NaAcPdO₃ (Immm)
functional: r2SCAN shifted to the HSE06 gap
calculated energy difference ΔE (absorption onset minus band gap): 0.98 eV
direct absorption edge (α = 10 μm⁻¹): 3.08 eV
α_dir(589 nm): 0.00 per μm
η_max of an ideal 0.5 μm thick solar cell (direct transitions only): 6.1 %

BiMnSbO6 (P-31c)
functional: r2SCAN+U shifted to the HSE06 gap
calculated energy difference ΔE (absorption onset minus band gap): 0.32 eV
direct absorption edge (α = 10 μm⁻¹): 3.02 eV
α_dir(589 nm): 0.00 per μm
η_max of an ideal 0.5 μm thick solar cell (direct transitions only): 7.6 %

KPaTe₂Cl (P2₁/m)
functional: r2SCAN+rVV10 shifted to the HSE06 gap
calculated energy difference ΔE (absorption onset minus band gap): 0.10 eV
direct absorption edge (α = 10 μm⁻¹): 3.72 eV
α_dir(589 nm): 0.00 per μm
η_max of an ideal 0.5 μm thick solar cell (direct transitions only): 11.1 %

C₁₂H₁₄Cl₂O₄ (C2/c)
functional: r2SCAN+rVV10 shifted to the HSE06 gap
calculated energy difference ΔE (absorption onset minus band gap): 0.49 eV
direct absorption edge (α = 10 μm⁻¹): 3.03 eV
α_dir(589 nm): 0.00 per μm
η_max of an ideal 0.5 μm thick solar cell (direct transitions only): 5.9 %

ZrVO₂Cl₂ (Pmm2)
functional: r2SCAN+U+rVV10 shifted to the HSE06 gap
calculated energy difference ΔE (absorption onset minus band gap): 0.06 eV
direct absorption edge (α = 10 μm⁻¹): 2.59 eV
α_dir(589 nm): 0.00 per μm
η_max of an ideal 0.5 μm thick solar cell (direct transitions only): 18.0 %

Cs2Am(AsO4)2 (I41/amd)
functional: r2SCAN shifted to the HSE06 gap
calculated energy difference ΔE (absorption onset minus band gap): 0.02 eV
direct absorption edge (α = 10 μm⁻¹): 2.07 eV
α_dir(589 nm): 15 per μm
η_max of an ideal 0.5 μm thick solar cell (direct transitions only): 22.1 %

ordered Cs₂Rb₀.₅Na₀.₅As (P6̄m2)
functional: r2SCAN+rVV10 shifted to the HSE06 gap
calculated energy difference ΔE (absorption onset minus band gap): 0.62 eV
direct absorption edge (α = 10 μm⁻¹): 1.35 eV
α_dir(589 nm): 47 per μm
η_max of an ideal 0.5 μm thick solar cell (direct transitions only): 7.4 %

V(CO₃)₂ (C2/c)
functional: r2SCAN+U shifted to the HSE06 gap
calculated energy difference ΔE (absorption onset minus band gap): 0.32 eV
direct absorption edge (α = 10 μm⁻¹): 3.98 eV
α_dir(589 nm): 0.00 per μm
η_max of an ideal 0.5 μm thick solar cell (direct transitions only): 6.9 %

LiMnCrO₄ (Imma)
functional: r2SCAN+U shifted to the HSE06 gap
calculated energy difference ΔE (absorption onset minus band gap): 0.42 eV
direct absorption edge (α = 10 μm⁻¹): 3.33 eV
α_dir(589 nm): 0.00 per μm
η_max of an ideal 0.5 μm thick solar cell (direct transitions only): 4.0 %

Ba2LaInSe4 (P2/m)
functional: r2SCAN+rVV10 shifted to the HSE06 gap
calculated energy difference ΔE (absorption onset minus band gap): 1.31 eV
direct absorption edge (α = 10 μm⁻¹): 2.37 eV
α_dir(589 nm): 4.8 per μm
η_max of an ideal 0.5 μm thick solar cell (direct transitions only): 5.0 %

CeMgS3 (P21/m)
functional: r2SCAN shifted to the HSE06 gap
calculated energy difference ΔE (absorption onset minus band gap): 0.15 eV
direct absorption edge (α = 10 μm⁻¹): 1.39 eV
α_dir(589 nm): 36 per μm
η_max of an ideal 0.5 μm thick solar cell (direct transitions only): 24.0 %

Tl₃UNp₂S₆ (C2/m)
functional: r2SCAN+rVV10 shifted to the HSE06 gap
calculated energy difference ΔE (absorption onset minus band gap): 0.06 eV
direct absorption edge (α = 10 μm⁻¹): 1.18 eV
α_dir(589 nm): 19 per μm
η_max of an ideal 0.5 μm thick solar cell (direct transitions only): 31.1 %

Ba2Ag2AsP (P-6m2)
functional: r2SCAN+rVV10 shifted to the HSE06 gap
calculated energy difference ΔE (absorption onset minus band gap): 0.15 eV
direct absorption edge (α = 10 μm⁻¹): 1.99 eV
α_dir(589 nm): 14 per μm
η_max of an ideal 0.5 μm thick solar cell (direct transitions only): 22.9 %

TlHgAuS₂ (P2/c)
functional: r2SCAN+rVV10 shifted to the HSE06 gap
calculated energy difference ΔE (absorption onset minus band gap): 0.66 eV
direct absorption edge (α = 10 μm⁻¹): 2.37 eV
α_dir(589 nm): 6.0 per μm
η_max of an ideal 0.5 μm thick solar cell (direct transitions only): 14.7 %

Sr₂ScGaSe₅ (Cmc2₁)
functional: r2SCAN+rVV10 shifted to the HSE06 gap
calculated energy difference ΔE (absorption onset minus band gap): 0.08 eV
direct absorption edge (α = 10 μm⁻¹): 3.33 eV
α_dir(589 nm): 0.00 per μm
η_max of an ideal 0.5 μm thick solar cell (direct transitions only): 15.3 %

LiCa₂NS (P4/mmm)
functional: r2SCAN shifted to the HSE06 gap
calculated energy difference ΔE (absorption onset minus band gap): 0.07 eV
direct absorption edge (α = 10 μm⁻¹): 3.68 eV
α_dir(589 nm): 0.47 per μm
η_max of an ideal 0.5 μm thick solar cell (direct transitions only): 16.8 %

ordered K₁.₅Na₀.₅CuP (Pm)
functional: r2SCAN shifted to the HSE06 gap
calculated energy difference ΔE (absorption onset minus band gap): 0.33 eV
direct absorption edge (α = 10 μm⁻¹): 2.26 eV
η_max of an ideal 0.5 μm thick solar cell (direct transitions only): 18.5 %

In₂GaPuI₆ (R3)
functional: r2SCAN+rVV10 shifted to the HSE06 gap
calculated energy difference ΔE (absorption onset minus band gap): 0.16 eV
direct absorption edge (α = 10 μm⁻¹): 3.93 eV
α_dir(589 nm): 0.92 per μm
η_max of an ideal 0.5 μm thick solar cell (direct transitions only): 17.1 %

BaYAgTe₃ (P2₁/m)
functional: r2SCAN+rVV10 shifted to the HSE06 gap
calculated energy difference ΔE (absorption onset minus band gap): 0.62 eV
direct absorption edge (α = 10 μm⁻¹): 2.82 eV
α_dir(589 nm): 1.3 per μm
η_max of an ideal 0.5 μm thick solar cell (direct transitions only): 16.6 %

CoNpI₆ (C2/m)
functional: r2SCAN+U+rVV10 shifted to the HSE06 gap
calculated energy difference ΔE (absorption onset minus band gap): 0.13 eV
direct absorption edge (α = 10 μm⁻¹): 2.83 eV
α_dir(589 nm): 1.7 per μm
η_max of an ideal 0.5 μm thick solar cell (direct transitions only): 19.0 %

CaLaCuTe₃ (Cmcm)
functional: r2SCAN+rVV10 shifted to the HSE06 gap
calculated energy difference ΔE (absorption onset minus band gap): 0.57 eV
direct absorption edge (α = 10 μm⁻¹): 2.76 eV
α_dir(589 nm): 4.7 per μm
η_max of an ideal 0.5 μm thick solar cell (direct transitions only): 16.6 %

CuPtTeO₆ (C2/c)
functional: r2SCAN shifted to the HSE06 gap
calculated energy difference ΔE (absorption onset minus band gap): 0.11 eV
direct absorption edge (α = 10 μm⁻¹): 2.89 eV
α_dir(589 nm): 0.00 per μm
η_max of an ideal 0.5 μm thick solar cell (direct transitions only): 9.1 %

Co2Fe3Cr(PO4)6 (R3)
functional: r2SCAN+U shifted to the HSE06 gap
calculated energy difference ΔE (absorption onset minus band gap): 0.03 eV
direct absorption edge (α = 10 μm⁻¹): 0.91 eV
α_dir(589 nm): 4.2 per μm
η_max of an ideal 0.5 μm thick solar cell (direct transitions only): 27.3 %

La₃(BO₃)S₃ (P1̄)
functional: r2SCAN shifted to the HSE06 gap
calculated energy difference ΔE (absorption onset minus band gap): 0.73 eV
direct absorption edge (α = 10 μm⁻¹): 4.06 eV
α_dir(589 nm): 0.00 per μm
η_max of an ideal 0.5 μm thick solar cell (direct transitions only): 3.3 %